Formula & Space group & Case & Method & Remark & Result \\
\hline
RuCoNiAl$_3$ & P4mm, No. 99 & - & PBEsol+DMFT & - & maximum long-time d-shell magnetic moment in the paramagnetic phase 0.158 Bohr magnetons; highest instantaneous on-site magnetic moment of the d electrons 1.351 Bohr magnetons; m*/m$_{band}$ 1.240 \\
Sr6Ca2N4Se & R3m & +1.6% biaxial strain in the (0001) plane & HSE06 & - & calculated band gap E$_g$ 0.8 eV \\
Ag$_2$In$_2$TeSe$_3$ & C2, No. 5 & - & SevenNet-0 (machine-learned potential) & - & transverse acoustic velocity v$_T$ in polycrystalline form 1.304 km/s; Debye temperature derived from elastic moduli 140.4 K \\
tetragonal TaNi$_3$ & - & +2.4% biaxial strain in (100), no Poisson relaxation & EAM (force field) & - & lowest Γ-point phonon frequency excluding acoustic modes (imaginary reported as negative) 140.9 cm^-1 \\
TaNi & P4/nmm, No. 129 & ε$_{biax}$ = +0.75% in the (001) plane & r2SCAN+SOC & - & V/N 14 A^3/atom \\
FeB-type HfSi & Pnma & at 7.5 GPa & HSE06 & without LO-TO splitting & highest phonon wavenumber at q = 0 (without LO–TO splitting) 443 cm^-1 \\
Zr4GeSi & I422 & - & PBEsol & - & electrical resistivity at 300 K 20 μΩ cm \\
Ba$_2$HfZrO$_6$ & Fm-3m, No. 225 & under 20 GPa & PBEsol & - & lowest Γ-point phonon frequency excluding acoustic modes (imaginary reported as negative) -102.0 cm^-1 \\